First-principles data

Compound & Space group & Case & Method & Remark & Result \\
\hline
alpha-quartz SiO2 & P3221 & interstitial H next to interstitial O, charge 0, spin 1/2, about C1 symmetry, nucleus: Si with 4 O at 1.60 to 1.61 Å, 2.9 Å from the atom with the most spin & DD-PBE0 on HSE06 geometries & the isotropic part lacks core polarization & isotropic hyperfine interaction with the ²⁹Si nucleus 1.89 MHz; ²⁹Si anisotropic hyperfine parameter b (with A∥ = a + 2b) -0.57 MHz \\
silicon-I & - & complex formed by a substitutional As dopant and O at an interstitial site, q = +1, point group Cs & PBEsol at r2SCAN's lattice & - & ⟨d(O–Si)⟩ (defect O, 2 neighbors, 64-site cell, 1 k-point) 1.633 Å \\
layered Ruddlesden-Popper perovskite Ca3Hf2O7 & - & (001) film at -2% biaxial strain, space group Cmc21, the ideal Ruddlesden-Popper cell's axes a ≤ b, single domain at 0 K and fixed strain & GGA-PBEsol & not checked against measurements & lowest eigenvalue of ε(0) 22.4; median eigenvalue of the static permittivity tensor εs 23.4; static dielectric constant εs (largest principal component) 25.2 \\
amorphous In-Ga-Zn oxide (In:Ga:Zn = 2:1:2) & - & In atom (bonded to 6 O; 3.56 Å from the defect) at interstitial H (charge -1; as a hydroxyl; nearest metals Ga at 2.3 Å, In at 2.4 Å, In at 2.6 Å, Zn at 2.7 Å and In at 2.9 Å) & r²SCAN & not checked against measurements; a learned potential made the glass; metals trap two of the electrons, and in HSE06 such forms are almost never as stable as charge +1; without the cell's charged background, about 0.2 eV higher per unit of positive charge; with the core hole its sign may differ & initial-state In 1s core-level binding energy shift relative to the In average in the defect-free film 0.12 eV; initial-state In 1s core-level binding energy shift relative to the same atom in the defect-free structure -0.06 eV \\
Si substituting for W at the coincidence interface of tetragonal WSi2(110) with Si-terminated 3C-SiC(111) & - & 0.71 nm² per antisite atom, 4:9 surface unit cells, rotation angle 0.2°, misfit strains of -1.7% and -2.5% taken up by SiC & r²SCAN & not checked against measurements; an idealized interface, with no sites tried inside the SiC & solute segregation energy to the energetically preferred site from a substitutional site in bulk WSi2 (negative if bound) -3.24 eV \\
In vacancy–H complex near the amorphous Al2O3/bixbyite In2O3(001) interface & - & 3.7 Å past interface 1 into the bixbyite In2O3 & HSE & one site in one model; this method missed its lab check & ε(+2/+1) − E_VBM of bixbyite In2O3 0.62 eV; ε(+1/-1) − E_VBM of bixbyite In2O3 1.50 eV; ε(+1/-2) − E_VBM of bixbyite In2O3 1.43 eV \\
gaseous Mo(NtBu)Cl⁻ & - & triplet, anion of: (tert-butylimido)chloromolybdenum & ωB97X-D3(BJ) & - & R_Mo–N 1.731 Å; R_Mo–Cl 2.394 Å; ∠Cl–Mo–N 176 deg \\
dissociation of SiH2N(C(CH3)(NCH3))(CH3)* into Me-amd* and SiH2* on Ni/Si-terminated NiSi(111) & - & Me-amd: N,N'-dimethylacetamidinate & harmonic transition-state theory on optB88-vdW//rev-vdW-DF2 & the same calculation in rev-vdW-DF2 missed its lab check on barriers & log10(k1/s⁻¹), forward step, T = 200 °C 4.3; log10(k1/s⁻¹), forward step, T = 300 °C 6.1; log10(k1/s⁻¹), forward step, T = 400 °C 7.3; log10(k_rev/s⁻¹) at 300 °C, per site at unit coverages 3.8 \\